Simulation summary

ωB97X-D3(BJ) run on gaseous ZrCl2(NMe2)⁻, singlet, anion of: dichloro(dimethylamido)zirconium finished: ZPVE = 2.262 eV